Simulation summary

| crystal | symmetry | case | theory | result |
|---|---|---|---|---|
| Ta2NbN3 | P-62c | substitutional vanadium impurity at the Ta site (6-fold site), doped with 8.33% vanadium | PBE | density of states within about 0.4 eV of the Fermi energy 0.143 states/eV per atom |
| shandite Rh3Sn2S2 | - | - | r2SCAN | density of states within about 0.4 eV of the Fermi energy 0.457 states/eV per atom |
| V2InB2 | Cmmm | - | PBE | density of states within about 0.4 eV of the Fermi energy 0.828 states/eV per atom |
| Hf2ZrTi3N6 | P2/m | - | rSCAN | density of states within about 0.4 eV of the Fermi energy 0.422 states/eV per atom |
| δ′-Ti2N | I41/amd | C substituting for N, 10% C | r2SCAN | density of states within about 0.4 eV of the Fermi energy 0.453 states/eV per atom |
| C1b NiMnSb | - | neutral antisite Mn on the Ni sublattice (MnNi), 24-atom supercell | r2SCAN | density of states within about 0.4 eV of the Fermi energy 0.396 states/eV per atom; near-E_F spin polarization 22.87 %; total spin moment m_s of the cell 33.15 Bohr magnetons; maximum site-projected spin moment 3.893 Bohr magnetons |
| Au2CuSn3 | P-31m | substitutional Ga impurity at the Au site (GaAu) (site 1 of 3), doped with 8.33% gallium | PBE | density of states within about 0.4 eV of the Fermi energy 0.383 states/eV per atom |
| Ti3Co4Al5 | Pm | Mg substituting for Ti (site 3 of 3), 1 in 6 | PBEsol | density of states within about 0.4 eV of the Fermi energy 0.717 states/eV per atom |